Computed values

monoclinic Mg2LaTaO6 (space group P2_1/c, #14) was studied in TASK, where its calculated smallest direct gap equals 5.359 eV. Within HSE03, rhombohedral barium bismuth oxide (remark: doubtful: the cell's symmetry or starting geometry may have kept it from a lower structure) is found to have a calculated smallest direct gap of 1.667 eV.